DFT results

Compound	Symmetry	Case	Method	Remark	Surface energy γ [J/m^2]
PdSeO3	P2_1/m, #11	(001) face	r²SCAN+rVV10	-	0.2
Ag2GeS3	Cmc2_1, #36	(010) face	r²SCAN	-	0.3
Li4Pm2TlIn	P4/mmm, #123	(101) face	r²SCAN+rVV10	perhaps lowered by a distortion	1.1
Y2Rh3AuHg2	Cmmm, #65	(110) face	r²SCAN+rVV10	-	1.6
Ag3NiPd6Se8	P1	(12-1) surface	r²SCAN	-	0.7
TlAg2AsS4	I-42m, #121	(101) face	r²SCAN	may be polar	0.3
Al2S3	I-42d	(211) surface	r²SCAN	may be polar	0.3
LiOH	P4/nmm, #129	(001) face	r²SCAN	-	0.1
MgBeB4C4	Cm	(201) surface	r²SCAN	may be polar	2.2
ZrNb3Fe8	I-42d, #122	(110) face	r²SCAN	-	2.6
ZrF4	Cmcm	(010) surface	r²SCAN+rVV10	-	0.2
Mn2NbSi	Fm-3m, #225	(331) face	r²SCAN+rVV10	-	2.3